Simulation summary

| compound | case | method | remark | segregation energy from a substitutional site in bulk W (negative if bound) [eV] |
|---|---|---|---|---|
| Mg segregated at the Σ5 (310)[001] symmetric tilt grain boundary in bcc W | replacing W at the most open boundary site, coverage of one solute atom per 0.79 nm² | r²SCAN | this method missed its lab check | -0.24 |